Computed values

r²SCAN run on BaMgGa (Pnma) finished: Ba 5d projected DOS at the Fermi level (states/eV per Ba atom) = 0.93, Ga 4s projected DOS at the Fermi level (states/eV per Ga atom) = 0.026, Ga 4p projected DOS at the Fermi level (states/eV per Ga atom) = 1.66
r²SCAN run on La2Rh2Al (C2/c) finished: atomic volume = 22 Å³/atom